At the r2SCAN+rVV10 level, a single Mo adatom on Au(111) shows a distance to the nearest Au atom (at the easiest hop's saddle) of 2.67 Å, a height above the clean surface's outermost atom (at the easiest hop's saddle) of 2.03 Å, a Bader charge (at the easiest hop's saddle) of 0.69 e and a magnitude of its Hirshfeld spin moment (at the easiest hop's saddle) of 4.19 μB.

At the r2SCAN+rVV10 level, Au/Au(1 ML)/W(110) with the overlayer pseudomorphic, single adatom (remark: the added element's arrangement is assumed) shows a distance to the nearest Au atom (at the easiest hop's saddle) of 2.65 Å, a height above the clean surface's outermost atom (at the easiest hop's saddle) of 2.18 Å, a Bader charge (at the easiest hop's saddle) of -0.15 e and a magnitude of its Hirshfeld spin moment (at the easiest hop's saddle) of 0.00 μB.